DFT-PBEsol run on Y2HfP3 in I4/mmm, (100) surface, 11.6 Å film finished: N(E) within ~0.2 eV of EF = 0.327 states/eV per atom
DFT-PBEsol run on Zr3IrGa5 in P-62m, (10-10) surface, 5.7 Å film finished: specific surface energy = 1.76 J m-2